First-principles data

With r²SCAN, we obtain for an O vacancy near the interface of orthorhombic Hf0.5Zr0.5O2(100) on amorphous SiO2 (4.4 Å into the amorphous SiO2 from interface 1, at a site bonded to 2 Si) (remark: one site in one model; a metastable level in HSE06; the same calculation in HSE06 missed its lab check) an E(+1/0) − E_v, orthorhombic Hf0.5Zr0.5O2 of 3.43 eV.